Formula; System; Theory; Remark; E_TS relative to isolated DB⁰ + H2(g) + h⁺ at the GaAs VBM [eV]
an As dangling bond (backed by two Ga) near the interface of Al2O3 on As-terminated GaAs(001); 0.7 Å into the GaAs from interface 1, the upper As-terminated (001) face of GaAs against Al2O3, total charge +1, reaction: As-H + H in a bond of the channel → bare As + H2; r2SCAN meta-GGA; "one path at one site in one model; the bonds that change differ from those named; an end point may not be fully relaxed; a higher saddle may be missing; more than one step, with one saddle converged; not checked against measurements"; 0.82